1. BrCs₂N₃ [P4/mbm, no. 127]: PBEsol+D3(BJ) calculated energy gap 3.96 eV
2. Al₂STe₂ [Imm2, no. 44]: HSEsol calculated energy gap 3.16 eV
3. Au₄CaPt₂ [I4/mmm, no. 139], +2.4% [110] uniaxial strain: HISS calculated energy gap 0.00 eV
4. Ga₂Mg₃O₆ [R3m, no. 160], with the lattice vectors of Mg₃In₂O₆: HSEsol calculated energy gap 3.09 eV
5. Nb₅O₂ [I4/mmm, no. 139]: HSE06+D3(BJ) calculated energy gap 0.00 eV
6. Co₅Sc [P6/mmm, no. 191]: PBEsol calculated energy gap 0.00 eV
7. Al₅Ni₄Ta [P4/mmm, no. 123], biaxial ε_∥ = +0.5%, (001) plane: LAK calculated energy gap 0.00 eV
8. Al₃As₅B₂ [I-4m2, no. 119]: LDA calculated energy gap 0.60 eV